First-principles data

We ran DFT-PBEsol on Mn$_{2}$Fe$_{3}$Pt$_{2}$Ni (space group Pmm2, #25) (remark: not the ground state; doubtful) and found that its total magnetic moment per atom is 1.9 μB/atom.
When Zr2FeIn3 (space group P63/mmc) (on the lattice of Zr2FeAl3) is calculated with DFT-PBEsol, the total magnetic moment per atom is 0.1 μB/atom.
We ran TPSS on Cs$_{2}$CrBr$_{6}$ (space group Fm-3m, #225) and found that its total magnetic moment per atom is 0.3 μB/atom.
We ran vdW-DF-C09 on stannite-type CuMn2InSe4 (space group I-42m) (+1% uniaxial strain along [110]) and found that its total magnetic moment per atom is 0.0 μB/atom.
When RuNiSi (space group P4/nmm, #129) is calculated with optB88-vdW, the total magnetic moment per atom is 0.2 μB/atom.
We ran DFT-HSE06 on BaSrFe$_{2}$O$_{6}$ (space group P4/mmm, #123) (+2.25% [001]/[100] shear strain) and found that its total magnetic moment per atom is 0.8 μB/atom.
When MnPd$_{8}$ (space group I4/mmm, #139) is calculated with DFT-PBEsol, the total magnetic moment per atom is 0.6 μB/atom.
When TaIrNi2 (space group P4/mmm) (on the lattice of TaCoNi2) is calculated with DFT-r2SCAN, the total magnetic moment per atom is 0.0 μB/atom.